## K6O2IBr (space group P4/mmm)
HSE06 hybrid DFT results
calculated bandgap: 2.3 eV

## Co3Ga (space group I4/mmm)
r2SCAN meta-GGA results
calculated bandgap: 0.0 eV

## CoFeP₄O₁₂ (space group C2/c, no. 15)
HSE06 hybrid DFT results
calculated bandgap: 3.5 eV

## Mg₉Fe₃Al₈Si₁₂O₄₈ (space group P1, no. 1)
HSE06 hybrid DFT results
calculated bandgap: 4.1 eV

## CaNpO₂Br (space group P2₁/m, no. 11)
r2SCAN meta-GGA results
calculated bandgap: 0.7 eV

## Sr₆CuSb₂ (space group P6̄2m, no. 189)
r2SCAN+rVV10 results
calculated bandgap: 0.0 eV

## FeSi₂O₆ (space group C2/c, no. 15)
HSE06 hybrid DFT results
calculated bandgap: 2.8 eV

## CsTlGeO₄ (space group P2₁/m, no. 11)
HSE06 hybrid DFT results
calculated bandgap: 2.8 eV

## Rh₄AuZn₅ (space group P4/mmm, no. 123)
r2SCAN meta-GGA results
calculated bandgap: 0.0 eV

## Cs3MnBr7 (space group P4/mbm)
HSE06 hybrid DFT results
calculated bandgap: 1.1 eV

## Tl₃NpF₈ (space group Pm3̄m, no. 221)
HSE06 hybrid DFT results
calculated bandgap: 2.1 eV

## Nb₂FeGe₂ (space group C2/m, no. 12)
HSE06 hybrid DFT results
calculated bandgap: 0.0 eV

## LiBaAs₂ (space group Pnma, no. 62)
HSE06 hybrid DFT results
calculated bandgap: 0.0 eV

## AlN (space group P4₂/mnm, no. 136)
HSE06 hybrid DFT results
calculated bandgap: 5.2 eV
experimental value: AlN (wurtzite, P63mc): band gap = 6.02 eV (298 K)

## Zr₂PtAuAl₂ (space group P6̄m2, no. 187)
r2SCAN meta-GGA results
calculated bandgap: 0.0 eV

## Bi₆SnTe₁₀ (space group R3̄m, no. 166)
HSE06 hybrid DFT results
calculated bandgap: 0.8 eV

## TlI-type AgCl (space group Cmcm, no. 63)
HSE06 hybrid DFT results
calculated bandgap: 1.9 eV
experimental value: AgCl (Fm-3m): band gap = 3.2 eV (298 K)

## AgBiSe₃ (space group Cmcm, no. 63)
r2SCAN+rVV10 results
calculated bandgap: 0.0 eV

## Ca₃SnS₄ (space group P4/mmm, no. 123)
HSE06 hybrid DFT results
calculated bandgap: 0.7 eV

## CaCuN (space group P4₂/mmc, no. 131)
HSE06 hybrid DFT results
calculated bandgap: 1.4 eV

## Sc(O₂)(PO₄) (space group P2₁/c, no. 14)
HSE06 hybrid DFT results
calculated bandgap: 4.5 eV

## Sr₈CrRh₃O₁₆ (space group I4̄2m, no. 121)
HSE06 hybrid DFT results
calculated bandgap: 0.9 eV

## NiCu₃ (space group Cmmm, no. 65)
r2SCAN meta-GGA results
calculated bandgap: 0.0 eV
experimental value: Cu0.75Ni0.25 (alloy, Fm-3m): band gap = 0 eV (metallic, no gap)

## Ac₃Cu₂RhO₉ (space group C2/m, no. 12)
r2SCAN meta-GGA results
calculated bandgap: 0.1 eV